First-principles data

hybrid DFT (HSE06) gives Sr incorporated on the Y sublattice (Sr_Y) in Al3YN4 (Cm, monoclinic) (an ordered alloy) (remark: not checked against measurements) a zero-phonon line energy E_ZPL for capture of an electron by the defect with charge 0 of 2.67 eV, a dFC (electron capture, initial charge state 0) of 0.86 eV, a mean phonon energy of the q → q − 1 electron-capture transition with q = 0 of 66 meV, a lower limit on the Huang–Rhys factor for electron capture by a center of charge 0 of 12.9, a classical electron capture barrier for charge state 0 of 0.96 eV and a peak emission energy Eem for electron capture at charge 0 (if radiative) of 1.82 eV.
r2SCAN+rVV10 with HSE06 band edges predicts that Ti at an interstitial site (Ti_i) in rhombohedral Bi2Se3 (remark: a lower state may be missing; a charge may not be stable; this method missed its lab check on levels) has a zero-phonon line energy E_ZPL for capture of an electron by the defect with charge +4 of 0.51 eV.
DD-RSH-CAM predicts that vanadium (V, which isn't a vacancy) on Mg's site in MgZnSe2 (P-4m2) (an ordered alloy) (remark: this method missed its lab check on levels) has a zero-phonon line energy E_ZPL for capture of an electron by the defect with charge +1 of 2.06 eV, a dFC (electron capture, initial charge state +1) of 0.54 eV, a mean phonon energy of the q → q − 1 electron-capture transition with q = +1 of 26 meV, a lower limit on the Huang–Rhys factor for electron capture by a center of charge +1 of 20.7, a classical electron capture barrier for charge state +1 of 1.08 eV and a peak emission energy Eem for electron capture at charge +1 (if radiative) of 1.53 eV.
hybrid DFT (HSE06) predicts that Cr incorporated on the Al sublattice (Cr_Al) in ordered AlSb0.75As0.25 (P-43m, cubic) (an ordered alloy) (remark: this method missed its lab check on levels) has a zero-phonon line energy E_ZPL for capture of an electron by the defect with charge 0 of 0.72 eV, a dFC (electron capture, initial charge state 0) of 0.11 eV, a mean phonon energy of the q → q − 1 electron-capture transition with q = 0 of 31 meV, a lower limit on the Huang–Rhys factor for electron capture by a center of charge 0 of 3.7, a classical electron capture barrier for charge state 0 of 0.83 eV and a peak emission energy Eem for electron capture at charge 0 (if radiative) of 0.61 eV.
DD-RSH-CAM predicts that Bi incorporated on the Cd sublattice (Bi_Cd) in sphalerite-type CdTe has a ZPL energy for hole capture by the 0 charge state of 1.68 eV, an E_rel (h⁺ capture at q = 0) of 0.62 eV, an avg. phonon energy (h⁺ capture at q = 0) of 9 meV, a lower limit on the Huang–Rhys factor for hole capture by a center of charge 0 of 73.1, a classical barrier for nonradiative hole capture in charge state 0 of 0.45 eV and a luminescence band maximum for radiative capture of a hole by the defect with charge 0 of 1.06 eV.
hybrid DFT (HSE06) predicts that Nb on In's site in InAl3As4 (P-43m) (an ordered alloy) has a zero-phonon line energy E_ZPL for capture of an electron by the defect with charge +1 of 1.54 eV, a dFC (electron capture, initial charge state +1) of 0.15 eV, a mean phonon energy of the q → q − 1 electron-capture transition with q = +1 of 34 meV, a lower limit on the Huang–Rhys factor for electron capture by a center of charge +1 of 4.3, a classical electron capture barrier for charge state +1 of 3.31 eV and a peak emission energy Eem for electron capture at charge +1 (if radiative) of 1.39 eV.
r2SCAN+rVV10 with HSE06 band edges predicts that Ni incorporated on the Mo sublattice (Ni_Mo) in alpha-MoTe2 (remark: this method missed its lab check on levels) has a zero-phonon line energy E_ZPL for capture of an electron by the defect with charge +1 of 0.72 eV, a dFC (electron capture, initial charge state +1) of 0.03 eV and a PL band width W(300 K) for electron capture by the +1 state of 0.09 eV.
DD-RSH-CAM predicts that Ge incorporated on the Zn sublattice (Ge_Zn) in ordered Mg0.25Zn0.75Se (P-43m, cubic) (an ordered alloy) (remark: a charge may not be stable) has a zero-phonon line energy E_ZPL for capture of an electron by the defect with charge +2 of 1.71 eV, a dFC (electron capture, initial charge state +2) of 0.69 eV, a mean phonon energy of the q → q − 1 electron-capture transition with q = +2 of 26 meV, a lower limit on the Huang–Rhys factor for electron capture by a center of charge +2 of 26.7, a classical electron capture barrier for charge state +2 of 0.37 eV and a peak emission energy Eem for electron capture at charge +2 (if radiative) of 1.02 eV.
hybrid DFT (HSE06) gives Nb on Zr's site in ZrSiO4 (I41/amd) (remark: this method missed its lab check on levels) a ZPL energy for hole capture by the 0 charge state of 3.76 eV, an E_rel (h⁺ capture at q = 0) of 0.94 eV, an avg. phonon energy (h⁺ capture at q = 0) of 95 meV, a lower limit on the Huang–Rhys factor for hole capture by a center of charge 0 of 9.9, a classical barrier for nonradiative hole capture in charge state 0 of 2.11 eV and a luminescence band maximum for radiative capture of a hole by the defect with charge 0 of 2.82 eV.
hybrid DFT (HSE06) gives O incorporated on the Sb sublattice (O_Sb) in ordered AlSb0.125As0.875 (F-43m, cubic) (an ordered alloy) (remark: a charge may not be stable; this method missed its lab check on levels) a ZPL energy for hole capture by the 0 charge state of 1.13 eV, an E_rel (h⁺ capture at q = 0) of 0.47 eV, an avg. phonon energy (h⁺ capture at q = 0) of 32 meV, a lower limit on the Huang–Rhys factor for hole capture by a center of charge 0 of 14.6, a classical barrier for nonradiative hole capture in charge state 0 of 0.23 eV and a luminescence band maximum for radiative capture of a hole by the defect with charge 0 of 0.66 eV.
DD-RSH-CAM gives W at an interstitial site (W_i) in ordered Ga0.25Al0.75P (P-43m, cubic) (an ordered alloy) (remark: a lower state may be missing; this method missed its lab check on levels) a ZPL energy for hole capture by the 0 charge state of 1.38 eV, an E_rel (h⁺ capture at q = 0) of 0.15 eV, an avg. phonon energy (h⁺ capture at q = 0) of 45 meV, a lower limit on the Huang–Rhys factor for hole capture by a center of charge 0 of 3.3, a classical barrier for nonradiative hole capture in charge state 0 of 2.51 eV and a luminescence band maximum for radiative capture of a hole by the defect with charge 0 of 1.23 eV.
DD-RSH-CAM gives Ir incorporated on the Zn sublattice (Ir_Zn) in SnZn2O4 (P4_122, tetragonal) (on the 4a site with 6 O neighbours at a mean 2.13 Å) a zero-phonon line energy E_ZPL for capture of an electron by the defect with charge +2 of 2.41 eV, a dFC (electron capture, initial charge state +2) of 0.86 eV, a mean phonon energy of the q → q − 1 electron-capture transition with q = +2 of 72 meV, a lower limit on the Huang–Rhys factor for electron capture by a center of charge +2 of 11.9, a classical electron capture barrier for charge state +2 of 0.70 eV and a peak emission energy Eem for electron capture at charge +2 (if radiative) of 1.55 eV.
hybrid DFT (HSE06) gives Re incorporated on the Ga sublattice (Re_Ga) in ordered Ga0.75Al0.25P (P-43m, cubic) (an ordered alloy) a zero-phonon line energy E_ZPL for capture of an electron by the defect with charge +1 of 1.70 eV, a dFC (electron capture, initial charge state +1) of 0.10 eV, a peak emission energy Eem for electron capture at charge +1 (if radiative) of 1.60 eV and a PL band width W(300 K) for electron capture by the +1 state of 0.17 eV.
DD-RSH-CAM predicts that Pd at an interstitial site (Pd_i) in ordered GeSe0.75S0.25 (P-1, triclinic) (an ordered alloy) (remark: a lower state may be missing; a charge may not be stable; this method missed its lab check on levels) has a zero-phonon line energy E_ZPL for capture of an electron by the defect with charge +1 of 1.01 eV, a dFC (electron capture, initial charge state +1) of 0.26 eV, a peak emission energy Eem for electron capture at charge +1 (if radiative) of 0.74 eV and a PL band width W(300 K) for electron capture by the +1 state of 0.28 eV.
DD-RSH-CAM predicts that Bi incorporated on the Ge sublattice (Bi_Ge) in rutile GeO2 (remark: a charge may not be stable; this method missed its lab check on levels) has a ZPL energy for hole capture by the 0 charge state of 3.85 eV, an E_rel (h⁺ capture at q = 0) of 1.19 eV, an avg. phonon energy (h⁺ capture at q = 0) of 86 meV, a lower limit on the Huang–Rhys factor for hole capture by a center of charge 0 of 13.8, a classical barrier for nonradiative hole capture in charge state 0 of 1.50 eV and a luminescence band maximum for radiative capture of a hole by the defect with charge 0 of 2.67 eV.
r2SCAN with HSE06 band edges predicts that Cr incorporated on the Zn sublattice (Cr_Zn) in ordered Mg0.5Zn0.5O (Pmc2_1, orthorhombic) (an ordered alloy) (remark: an unsure finite-size correction; this method missed its lab check on levels) has a ZPL energy for hole capture by the +1 charge state of 1.97 eV, an E_rel (h⁺ capture at q = +1) of 1.21 eV, an avg. phonon energy (h⁺ capture at q = +1) of 68 meV, a lower limit on the Huang–Rhys factor for hole capture by a center of charge +1 of 17.9, a classical barrier for nonradiative hole capture in charge state +1 of 0.12 eV and a FWHM at 300 K of the luminescence from hole capture by a centre of charge +1 of 0.73 eV.
r2SCAN with HSE06 band edges predicts that Pd incorporated on the Al sublattice (Pd_Al) in ordered In0.25Al0.75P (P-43m, cubic) (an ordered alloy) has a zero-phonon line energy E_ZPL for capture of an electron by the defect with charge 0 of 1.25 eV, a dFC (electron capture, initial charge state 0) of 0.21 eV, a mean phonon energy of the q → q − 1 electron-capture transition with q = 0 of 34 meV, a lower limit on the Huang–Rhys factor for electron capture by a center of charge 0 of 6.3, a classical electron capture barrier for charge state 0 of 1.27 eV and a PL band width W(300 K) for electron capture by the 0 state of 0.26 eV.
r2SCAN with HSE06 band edges predicts that Co at an interstitial site (Co_i) in ordered PbZr0.5Ti0.5O3 (R3m, rhombohedral) (remark: a lower state may be missing) has a ZPL energy for hole capture by the +1 charge state of 2.38 eV, an E_rel (h⁺ capture at q = +1) of 1.22 eV, an avg. phonon energy (h⁺ capture at q = +1) of 50 meV, a classical barrier for nonradiative hole capture in charge state +1 of 0.28 eV and a FWHM at 300 K of the luminescence from hole capture by a centre of charge +1 of 0.67 eV.
DD-RSH-CAM gives Ti incorporated on the Al sublattice (Ti_Al) in ordered Ga0.875Al0.125As (F-43m, cubic) (an ordered alloy) (remark: this method missed its lab check on levels) a ZPL energy for hole capture by the -1 charge state of 1.23 eV, an E_rel (h⁺ capture at q = -1) of 0.10 eV, a luminescence band maximum for radiative capture of a hole by the defect with charge -1 of 1.12 eV and a FWHM at 300 K of the luminescence from hole capture by a centre of charge -1 of 0.17 eV.
hybrid DFT (HSE06) gives Ru at an interstitial site (Ru_i) in trigonal Te (remark: an unsure finite-size correction; a lower state may be missing; a charge may not be stable; this method missed its lab check on levels) a ZPL energy for hole capture by the 0 charge state of 0.36 eV, an E_rel (h⁺ capture at q = 0) of 0.07 eV, a luminescence band maximum for radiative capture of a hole by the defect with charge 0 of 0.29 eV and a FWHM at 300 K of the luminescence from hole capture by a centre of charge 0 of 0.14 eV.
r2SCAN with HSE06 band edges gives Li incorporated on the Bi sublattice (Li_Bi) in ferroelectric Ta2Bi2SrO9 (remark: a charge may not be stable) a zero-phonon line energy E_ZPL for capture of an electron by the defect with charge +2 of 2.47 eV, a dFC (electron capture, initial charge state +2) of 1.59 eV and a classical electron capture barrier for charge state +2 of 0.12 eV.
DD-RSH-CAM predicts that interstitial Au in zinc-blende GaSb (F-43m) (remark: an unsure finite-size correction; a lower state may be missing; a charge may not be stable; this method missed its lab check on levels) has a ZPL energy for hole capture by the 0 charge state of 0.78 eV.
hybrid DFT (HSE06) predicts that K incorporated on the Ga sublattice (K_Ga) in alpha-Ga2O3 (R-3c, rhombohedral) has a zero-phonon line energy E_ZPL for capture of an electron by the defect with charge -1 of 2.68 eV, a dFC (electron capture, initial charge state -1) of 1.40 eV, a mean phonon energy of the q → q − 1 electron-capture transition with q = -1 of 70 meV, a lower limit on the Huang–Rhys factor for electron capture by a center of charge -1 of 20.1, a classical electron capture barrier for charge state -1 of 0.29 eV and a peak emission energy Eem for electron capture at charge -1 (if radiative) of 1.28 eV.
hybrid DFT (HSE06) predicts that W incorporated on the Ge sublattice (W_Ge) in ordered GeSe0.25S0.75 (P-1, triclinic) (an ordered alloy, on the 2i site with 3 S neighbours at a mean 2.44 Å) has a zero-phonon line energy E_ZPL for capture of an electron by the defect with charge +1 of 0.85 eV, a dFC (electron capture, initial charge state +1) of 0.26 eV, a mean phonon energy of the q → q − 1 electron-capture transition with q = +1 of 25 meV, a lower limit on the Huang–Rhys factor for electron capture by a center of charge +1 of 10.3, a classical electron capture barrier for charge state +1 of 0.33 eV and a peak emission energy Eem for electron capture at charge +1 (if radiative) of 0.59 eV.